At the r2SCAN+U shifted to the HSE06 gap level, V2P3O10 (P21/m) shows a RI at 589 nm of 1.57. According to r2SCAN + spin-orbit coupling, WMnCo (Imma) has an anisotropy constant K of 5.97 MJ/m³ and an E_MAE of 1.4 meV per magnetic atom. According to r2SCAN + spin-orbit coupling, hole transport in α-ZnP2 has a maximum PF/τ at 600 K of 37 ×10¹⁰ W/(m K² s) and a maximum PF/τ at 900 K of 47 ×10¹⁰ W/(m K² s). According to r2SCAN, BaAlOsO6 (P312) has an osmium electric field gradient (V_zz) of -42.8 ×10²¹ V/m², an EFG asymmetry parameter η at the Os site of 0.04, a magnitude of the Os quadrupole coupling constant of 890 MHz and a max. NQR freq. (Os) of 445 MHz.